First-principles data

Task: estimate the r2SCAN meta-GGA result for an O atom (bonded to 3 In and 1 Zn; 3.69 Å from the defect) at interstitial H (charge -1; as a hydroxyl; nearest metals Ga at 2.4 Å, Zn at 2.6 Å, In at 2.8 Å, Ga at 3.1 Å and Zn at 3.3 Å) in InGaZnO$_{4}$ (amorphous) (remark: such values missed their lab check; a learned potential made the glass; metals trap two of the electrons, and in HSE06 such forms are almost never as stable as charge +1; includes a lasting rearrangement of the glass).
Answer: ¹⁷O QCC (C_Q) -1.52 MHz and quadrupole asymmetry parameter η 0.58